Crystal; Case; Functional; Remark; Result
gas-phase reaction BH2N(C(CH3)(NCH3))(CH3) → CH3NC(CH3)NCH2 + BH3; -; rev-vdW-DF2//PBE0-D3(BJ); not checked against measurements; ΔrH(298 K) 273.1 kJ/mol
gas-phase reaction ZrMe4 + H2S → ZrMe3(SH) + CH4; -; CCSD(T)//PBE0-D3(BJ); not checked against measurements; ΔH_rxn at 298 K -144.8 kJ/mol
the gas-phase reaction SiH3(NsBu2) + H2O → SiH3(OH) + HNsBu2; -; ωB97M(2)//PBE0-D3(BJ); not checked against measurements; ΔH_rxn at 298 K -43.3 kJ/mol
ligand redistribution AlF3(g) + Si2H6(g) → AlHF2(g) + SiH3SiH2F(g); -; PW6B95-D3(BJ)//ωB97X-D3(BJ); not checked against measurements; ΔrH(298 K) 47.1 kJ/mol
gas-phase reaction Cr(Me-amd)3 + H2O → Cr(OH)(Me-amd)2 + HMe-amd; Me-amd: N,N'-dimethylacetamidinato; PBE0-D3(BJ); not checked against measurements; "ΔH_rxn at 298 K 63.8 kJ/mol; ΔS_rxn at 298 K and 1 bar 16 J/(mol K)"
the gas-phase reaction MoO2Br2 + Si(OCH3)(OSiH3)3 → MoO2(OSi(OSiH3)3)Br + CH3Br; "second reactant: a molecular model of a methoxy group; surface modeled: silica"; ωB97M-V//ωB97X-D3(BJ); not checked against measurements; "ΔrH(298 K) -29.3 kJ/mol; Gibbs free energy of the products relative to the reactants at 100 °C and 1 bar -13.6 kJ/mol; Gibbs free energy of the products relative to the reactants at 200 °C and 1 bar -9.8 kJ/mol; Gibbs free energy of the products relative to the reactants at 300 °C and 1 bar -6.0 kJ/mol; Gibbs free energy of the products relative to the reactants at 400 °C and 1 bar -2.4 kJ/mol"
gas-phase reaction BMe2(NEt2) → BMe2(NHEt) + C2H4; -; PBE0-D3(BJ); not checked against measurements; "ΔH_rxn at 298 K 84.3 kJ/mol; ΔS_rxn at 298 K and 1 bar 173 J/(mol K)"
gas-phase reaction Rh(acac)(C2H4)2 + NH3 → Rh(NH2)(C2H4)2 + Hacac; acac: acetylacetonato; ωB97M-V//PBE0-D3(BJ); not checked against measurements; "ΔH_rxn at 298 K 172.6 kJ/mol; reaction Gibbs free energy at 298 K and 1 bar 154 kJ/mol; reaction Gibbs free energy at 500 K and 1 bar 140 kJ/mol; reaction Gibbs free energy at 700 K and 1 bar 126 kJ/mol"
the gas-phase reaction CoCp2 → Co + [CH]1[CH][CH][CH]([CH]2[CH][CH][CH][CH]2)[CH]1; -; ωB97M(2)//PBE0-D3(BJ); "not checked against measurements; far from the other functionals; a ground state's spin is unsure"; ΔrH(298 K) 546.9 kJ/mol
gas-phase reaction MoOCl3 + H2 → Mo(O)HCl2 + HCl; -; r2SCAN-D4//PBE0-D3(BJ); not checked against measurements; ΔH_rxn at 298 K 93.6 kJ/mol
gas-phase reaction Ti(N(CH3)2)4 + cyclo[CH2SiH2CH2SiH2] → Ti(CH2SiH2CH2SiH2N(CH3)2)(N(CH3)2)3; "second reactant: a molecular model of a carbosilane ring of two Si; surface modeled: a low-k organosilicate"; PBE0-D3(BJ)//ωB97X-D3(BJ); not checked against measurements; ΔrH(298 K) -61.2 kJ/mol
RhCl(CO) + HCl → RhHCl2(CO) (gas phase, oxidative addition); -; ωB97M-V//ωB97X-D3(BJ); this method missed its lab check on transition metals' reaction enthalpies; "ΔrH(298 K) -75.8 kJ/mol; Gibbs free energy of the products relative to the reactants at 100 °C and 1 bar -25.2 kJ/mol; Gibbs free energy of the products relative to the reactants at 200 °C and 1 bar -11.7 kJ/mol; Gibbs free energy of the products relative to the reactants at 300 °C and 1 bar 1.7 kJ/mol; Gibbs free energy of the products relative to the reactants at 400 °C and 1 bar 15.1 kJ/mol"
gas-phase oxidative addition Ru(acac)2(CO) + H2 → RuH2(acac)2(CO); acac: acetylacetonate; ωB97M-V//ωB97X-D3(BJ); "this method missed its lab check on transition metals' reaction enthalpies; a species has a lower, rearranged form"; "ΔrH(298 K) 31.7 kJ/mol; Gibbs free energy of the products relative to the reactants at 100 °C and 1 bar 76.3 kJ/mol; Gibbs free energy of the products relative to the reactants at 200 °C and 1 bar 88.8 kJ/mol; Gibbs free energy of the products relative to the reactants at 300 °C and 1 bar 101.3 kJ/mol; Gibbs free energy of the products relative to the reactants at 400 °C and 1 bar 113.9 kJ/mol"
gas-phase reaction HfCl3(O2CH) → HfHCl3 + CO2; -; ωB97M-V//PBE0-D3(BJ); not checked against measurements; "ΔH_rxn at 298 K 176.7 kJ/mol; reaction Gibbs free energy at 298 K and 1 bar 134 kJ/mol; reaction Gibbs free energy at 500 K and 1 bar 104 kJ/mol; reaction Gibbs free energy at 700 K and 1 bar 74 kJ/mol"
the gas-phase abstraction SiH2(CH3)2 + Br → SiH(CH3)2 + HBr; -; PW6B95-D3(BJ)//ωB97X-D3(BJ); -; ΔrH(298 K) 24.5 kJ/mol
gas-phase reaction Cu(acac)2 → Cu(CH3C(O)CHCO)(acac) + CH3; acac: acetylacetonate; ωB97M-V//PBE0-D3(BJ); not checked against measurements; ΔrH(298 K) 323.3 kJ/mol
gas-phase reaction InMe2(dmp) + NH3 → InMe2(NH2) + NMe2Pr; dmp: 3-dimethylaminopropyl; r2SCAN-D4//PBE0-D3(BJ); not checked against measurements; ΔH_rxn at 298 K 19.2 kJ/mol
the gas-phase reaction Al(CH3)2F → Al(CH3)2 + F; -; rev-vdW-DF2//PBE0-D3(BJ); not checked against measurements; ΔrH(298 K) 674.9 kJ/mol
ligand redistribution Ti(CH3)Cl3(g) + BH3(g) → TiHCl3(g) + BH2CH3(g); -; ωB97M-V//ωB97X-D3(BJ); not checked against measurements; "ΔrH(298 K) 1.5 kJ/mol; Gibbs free energy of the products relative to the reactants at 100 °C and 1 bar -6.6 kJ/mol; Gibbs free energy of the products relative to the reactants at 200 °C and 1 bar -8.6 kJ/mol; Gibbs free energy of the products relative to the reactants at 300 °C and 1 bar -10.5 kJ/mol; Gibbs free energy of the products relative to the reactants at 400 °C and 1 bar -12.4 kJ/mol"
gas-phase reaction YCp3 + HF → YCp2F + CpH; -; ωB97M(2)//PBE0-D3(BJ); not checked against measurements; ΔH_rxn at 298 K -33.7 kJ/mol
gas-phase reaction TiBr4 + H2O → TiBr3(OH) + HBr; -; CCSD(T)//PBE0-D3(BJ); not checked against measurements; ΔH_rxn at 298 K 16.5 kJ/mol
gas-phase reaction AsH2(NMe2) → AsH + HNMe2; -; ωB97M-V//PBE0-D3(BJ); not checked against measurements; "ΔH_rxn at 298 K 123.0 kJ/mol; reaction Gibbs free energy at 298 K and 1 bar 79 kJ/mol; reaction Gibbs free energy at 500 K and 1 bar 49 kJ/mol; reaction Gibbs free energy at 700 K and 1 bar 21 kJ/mol"
gas-phase abstraction CuI + H → Cu + HI; -; PW6B95-D3(BJ)//ωB97X-D3(BJ); the same calculation in ωB97M-V missed its lab check on transition metals' reaction enthalpies; ΔrH(298 K) -27.9 kJ/mol
gas-phase reaction Zr(N(CH3)2)4 → ZrH(N(CH3)2)3 + CH3NCH2; -; rev-vdW-DF2//PBE0-D3(BJ); not checked against measurements; ΔrH(298 K) 180.7 kJ/mol